{"formula": "H interstitial near the SiO2/4H-SiC(1-100) interface", "case": "1.8 Å into the 4H-SiC from interface 2, bonded to 1 Si at charge +1, bonded to 1 Si at charge -1", "xc": "DFT (r2SCAN)", "remark": "one site in one model; includes a wider rearrangement of the stack; involves a charge that breaks a bond of the interface's own; the defect moves or rebonds away from this site; the same calculation in HSE06 missed its lab check", "Hubbard U of the defect level, U_eff, with q = 0 as the middle charge state [eV]": 1.37}